Computed values

Task: estimate the PET-OMAD-S (machine-learned potential) result for In4B4P2Sb5As (No. 42).
Answer: polycrystalline longitudinal elastic wave velocity v_l 4.447 km s⁻¹, S-wave velocity of the polycrystalline material 2.319 km s⁻¹ and Debye temperature from elastic wave velocities 273.3 K

Q: What does DFT (PBEsol) give for TaNb3Se3S3 (No. 6)?
A: The polycrystalline longitudinal elastic wave velocity v_l is 4.768 km s⁻¹, the S-wave velocity of the polycrystalline material is 2.691 km s⁻¹ and the Debye temperature from elastic wave velocities is 337.3 K.

Q: What does DFT (r2SCAN) give for Sn7Si5 (No. 8)?
A: The polycrystalline longitudinal elastic wave velocity v_l is 4.495 km s⁻¹, the S-wave velocity of the polycrystalline material is 2.551 km s⁻¹ and the Debye temperature from elastic wave velocities is 269.4 K.

Task: estimate the SevenNet-l3i5 (machine-learned potential) result for Ti4SnTe8 (No. 216).
Answer: polycrystalline longitudinal elastic wave velocity v_l 2.471 km s⁻¹, S-wave velocity of the polycrystalline material 1.280 km s⁻¹ and Debye temperature from elastic wave velocities 138.2 K

Q: What does MACE-MPA-0 (machine-learned potential) give for PtSi2 (No. 225)?
A: The polycrystalline longitudinal elastic wave velocity v_l is 4.617 km s⁻¹, the S-wave velocity of the polycrystalline material is 1.792 km s⁻¹ and the Debye temperature from elastic wave velocities is 238.0 K.

Task: estimate the DFT (PBEsol) result for TaNbCrFe (No. 99).
Answer: polycrystalline longitudinal elastic wave velocity v_l 5.465 km s⁻¹, S-wave velocity of the polycrystalline material 2.622 km s⁻¹ and Debye temperature from elastic wave velocities 364.0 K

Q: What does DFT (PBEsol) give for FeCo4Ni8 (No. 12)?
A: The polycrystalline longitudinal elastic wave velocity v_l is 6.471 km s⁻¹, the S-wave velocity of the polycrystalline material is 3.558 km s⁻¹ and the Debye temperature from elastic wave velocities is 540.1 K.

Q: What does MACE-MPA-0 (machine-learned potential) give for In6Ga2As4SbP3 (No. 42)?
A: The polycrystalline longitudinal elastic wave velocity v_l is 4.260 km s⁻¹, the S-wave velocity of the polycrystalline material is 2.239 km s⁻¹ and the Debye temperature from elastic wave velocities is 246.4 K.